derived from a search for surface states (r2SCAN) predicts that zinc aluminum telluride in No. 31 has a surface-to-bulk band gap ratio (semilocal DFT) of 100 %. derived from a search for surface states (r2SCAN) predicts that magnesium orthosilicate in No. 148 has a surface-to-bulk band gap ratio (semilocal DFT) of 87 %. derived from a search for surface states (r2SCAN) gives CaGaAl3O7 in C2 a surface-to-bulk band gap ratio (semilocal DFT) of 100 %. derived from a search for surface states (r2SCAN) predicts that B1 magnesium oxide has a surface-to-bulk band gap ratio (semilocal DFT) of 76 %. derived from a search for surface states (r2SCAN+rVV10) gives MgZn2Be3Te6 in Pna21 (remark: may differ on a face or cut of like energy) a surface-to-bulk band gap ratio (semilocal DFT) of 98 %. derived from a search for surface states (r2SCAN) predicts that Hf2N2Te in No. 71 has a surface-to-bulk band gap ratio (semilocal DFT) of 100 %. derived from a search for surface states (r2SCAN) predicts that BaMg2CdAl2Ge2O10F2 in No. 5 has a surface-to-bulk band gap ratio (semilocal DFT) of 98 %. derived from a search for surface states (r2SCAN) gives BeSi4O9 in No. 5 a surface-to-bulk band gap ratio (semilocal DFT) of 86 %. derived from a search for surface states (r2SCAN+rVV10) predicts that Mg7AlSbTe7 in No. 25 (remark: may differ on a face or cut of like energy) has a surface-to-bulk band gap ratio (semilocal DFT) of 94 %. derived from a search for surface states (r2SCAN) gives thallium gallium telluride in No. 5 (remark: a learned potential puts a cut that couldn't be used 0.13 J/m² lower) a surface-to-bulk band gap ratio (semilocal DFT) of 90 %. derived from a search for surface states (r2SCAN) predicts that ZnBeGeSiN4 in No. 31 has a surface-to-bulk band gap ratio (semilocal DFT) of 87 %. derived from a search for surface states (r2SCAN) gives BaGeSiO5 in No. 19 a surface-to-bulk band gap ratio (semilocal DFT) of 99 %. derived from a search for surface states (r2SCAN) gives MgZnAl2GeTe3 in No. 4 a surface-to-bulk band gap ratio (semilocal DFT) of 96 %. derived from a search for surface states (r2SCAN+rVV10) predicts that MgInPSe in No. 31 has a surface-to-bulk band gap ratio (semilocal DFT) of 98 %. derived from a search for surface states (r2SCAN) predicts that zinc-blende silicon carbide has a surface-to-bulk band gap ratio (semilocal DFT) of 36 %. derived from a search for surface states (r2SCAN+rVV10) gives Cd3TeSe2 in No. 43 (remark: may differ on a face or cut of like energy) a surface-to-bulk band gap ratio (semilocal DFT) of 100 %. derived from a search for surface states (r2SCAN) gives CaGaB3O7 in No. 67 (remark: may differ on a face or cut of like energy) a surface-to-bulk band gap ratio (semilocal DFT) of 84 %. derived from a search for surface states (r2SCAN) predicts that In3Al2P5 in Imm2 (remark: may differ on a face or cut of like energy) has a surface-to-bulk band gap ratio (semilocal DFT) of 85 %. derived from a search for surface states (r2SCAN) predicts that Mg2CdZn2S5 in No. 25 (remark: may differ on a face or cut of like energy) has a surface-to-bulk band gap ratio (semilocal DFT) of 99 %. derived from a search for surface states (r2SCAN) predicts that In2AlP3 in Cc (remark: may differ on a face or cut of like energy) has a surface-to-bulk band gap ratio (semilocal DFT) of 85 %. derived from a search for surface states (r2SCAN+rVV10) predicts that MgBe3Te2Se2 in No. 31 (remark: may differ on a face or cut of like energy) has a surface-to-bulk band gap ratio (semilocal DFT) of 96 %. derived from a search for surface states (r2SCAN) predicts that SrHfN2 in No. 129 has a surface-to-bulk band gap ratio (semilocal DFT) of 82 %. derived from a search for surface states (r2SCAN+rVV10) gives CuAlSiTe4 in I-4 (remark: may differ on a face or cut of like energy; a learned potential puts a cut that couldn't be used 0.05 J/m² lower) a surface-to-bulk band gap ratio (semilocal DFT) of 0.00 %. derived from a search for surface states (r2SCAN) gives Cs2WNIBr4 in No. 107 (remark: the crystal distorts in a learned potential) a surface-to-bulk band gap ratio (semilocal DFT) of 85 %. derived from a search for surface states (r2SCAN) predicts that zinc aluminate spinel has a surface-to-bulk band gap ratio (semilocal DFT) of 76 %. derived from a search for surface states (r2SCAN+rVV10) predicts that CdZnBe2Te4 in No. 4 (remark: may differ on a face or cut of like energy) has a surface-to-bulk band gap ratio (semilocal DFT) of 100 %. derived from a search for surface states (r2SCAN) predicts that Be2GaPN4 in No. 62 has a surface-to-bulk band gap ratio (semilocal DFT) of 93 %. derived from a search for surface states (r2SCAN) predicts that beryllium silicon nitride in No. 26 has a surface-to-bulk band gap ratio (semilocal DFT) of 95 %. derived from a search for surface states (r2SCAN) predicts that Ca2BiI in No. 15 (remark: may differ on a face or cut of like energy; a narrow gap among heavy atoms, without spin-orbit coupling) has a surface-to-bulk band gap ratio (semilocal DFT) of 100 %. derived from a search for surface states (r2SCAN) gives MgZnBe2Te4 in No. 82 a surface-to-bulk band gap ratio (semilocal DFT) of 94 %. derived from a search for surface states (r2SCAN) gives ordered Ga0.5Al0.5N in No. 26 a surface-to-bulk band gap ratio (semilocal DFT) of 79 %. derived from a search for surface states (r2SCAN) gives Mg3PN in No. 62 (remark: may differ on a face or cut of like energy) a surface-to-bulk band gap ratio (semilocal DFT) of 79 %.